Simulation summary

Ag5Cu2Al5 (P3m1), Pb substituting for Ag (next to 6 Ag and 6 Al), 20% Pb; r2SCAN; D(E) averaged from about 0.4 eV below to about 0.4 eV above EF: 0.347 states/eV per atom
LaIr3B2 (P6/mmm), Ba substituting for La, 16.7% Ba; r2SCAN; D(E) averaged from about 0.4 eV below to about 0.4 eV above EF: 0.305 states/eV per atom
Ga₂AlPSb₂ (P3m1), As incorporated on the Sb sublattice (next to 1 Al and 3 Ga), 1 in 8; r2SCAN; D(E) averaged from about 0.4 eV below to about 0.4 eV above EF: 0.041 states/eV per atom
tantalum telluride TaTe₂ (P6₃/mmc); PBE+D3(BJ); D(E) averaged from about 0.4 eV below to about 0.4 eV above EF: 0.581 states/eV per atom